DFT results

surface reaction NH3* + F* ⟶ NH2* + HF* on the Mo(111) slab; optB88-vdW//rev-vdW-DF2 (remark: the same calculation in rev-vdW-DF2 missed its lab check; a lower minimum lies just before the saddle); Ea relative to separately adsorbed reactants 0.98 eV
surface reaction RuCl2(CO)3* + Zn* ⟶ RuCl(CO)3* + ZnCl* on the Ru(0001) slab; optB88-vdW//rev-vdW-DF2 (remark: the same calculation in rev-vdW-DF2 missed its lab check; only an estimate, as no saddle converged); Ea relative to separately adsorbed reactants 0.42 eV
NH3* + Cl* → NH2* + HCl* on Si-terminated tetragonal MoSi2(112); RPBE//rev-vdW-DF2 (remark: a lower minimum lies just before the saddle); Ea relative to separately adsorbed reactants 1.16 eV
the reaction NH3* + I* → NH2* + HI* on Al-terminated Al3Ti(110); r2SCAN+rVV10//rev-vdW-DF2 (remark: the same calculation in rev-vdW-DF2 missed its lab check; a lower minimum lies just before the saddle); Ea relative to separately adsorbed reactants 1.58 eV
reaction Ir(CH2CHCHCH2)(Cp)* + H* → Ir(CH2CHCHCH2)* + CpH* on Ir(111); r2SCAN+rVV10//rev-vdW-DF2 (remark: the same calculation in rev-vdW-DF2 missed its lab check; the path may rise further; only an estimate, as no saddle converged); Ea relative to separately adsorbed reactants 1.09 eV
Rh(CH2CHCH2)3* + H* → Rh(CH2CHCH2)2* + CH3CHCH2* on Si-terminated RhSi(011) (MnP-type, b < a < c); RPBE//rev-vdW-DF2 (remark: the saddle is only one stage's, and another may be higher; the barrier may be too low, as DFT didn't follow the whole path; DFT didn't follow the whole path); Ea relative to separately adsorbed reactants 0.91 eV
surface reaction CHCHCHCHCHCHCCH* + O* ⟶ CHCHCHCHCHCHCC* + OH* on the Cu(111) slab; r2SCAN+rVV10//rev-vdW-DF2 (remark: the same calculation in rev-vdW-DF2 missed its lab check; close to its periodic image, so may depend on the cell's size); Ea relative to separately adsorbed reactants 0.86 eV
the reaction PtCl2* + H* → PtCl* + HCl* on Si-terminated PtSi(011) (axes b < a < c); r2SCAN+rVV10//rev-vdW-DF2 (remark: the same calculation in rev-vdW-DF2 missed its lab check; the saddle is only one stage's, and another may be higher; DFT didn't follow the whole path); Ea relative to separately adsorbed reactants 1.74 eV
reaction Ti(Cp)* + H* → Ti* + CpH* on Si-terminated C54-TiSi2(111); RPBE//rev-vdW-DF2 (remark: only an estimate, as no saddle converged); Ea relative to separately adsorbed reactants 2.27 eV
surface reaction CH2C(CH)O* + O* ⟶ CH2C(C)O* + OH* on the Rh(111) slab; optB88-vdW//rev-vdW-DF2 (remark: the same calculation in rev-vdW-DF2 missed its lab check); Ea relative to separately adsorbed reactants 1.37 eV
the reaction Al(CH3)2Cl* + RuF5* → Al(CH3)2ClF* + RuF4* on Al-terminated RuAl(100); r2SCAN+rVV10//rev-vdW-DF2 (remark: the same calculation in rev-vdW-DF2 missed its lab check); Ea relative to separately adsorbed reactants 0.53 eV
Al(CH3)2ClF(ads) + TiF3(ads) → Ti(CH3)F3(ads) + Al(CH3)ClF(ads) on Al-terminated γ-TiAl(110); RPBE//rev-vdW-DF2 (remark: may include the slab's own magnetism; the saddle is only one stage's, and another may be higher; the barrier may be too low, as DFT didn't follow the whole path; DFT didn't follow the whole path); Ea relative to separately adsorbed reactants 0.93 eV